DFT results

compound & case & functional & remark & segregation energy from the same sort of site in bulk TiSi2 (negative if bound) (most stable site) [eV] \\
\hline
Ni substituting for Si at the (011) twin boundary in C54 TiSi2 & 0.88 solute atoms per nm², with a the shortest axis and c the longest & RPBE & not checked against measurements & -0.49 \\